Computed values

Task: estimate the HISS result for intermetallic ZrAuCu4 (F-43m) ((111) biaxial strain, ε = +1.6%).
Answer: calculated VBM–CBM gap 0.00 eV

Q: What does GGA-PBEsol give for In2AlGaP2Sb2 (Pm)?
A: The formation energy is -0.15 eV per atom.

Task: estimate the vdW-DF-cx result for the zirconium tungsten titanium nitride ZrWTiN2 (Cc).
Answer: density of electronic states g(E) within roughly 0.2 eV on either side of the Fermi level 0.314 states/eV per atom

Q: What does r²SCAN give for B4P3Sb (P3m1) (+1% uniaxial strain parallel to [1-100])?
A: The atomic volume is 13.3 A^3/atom.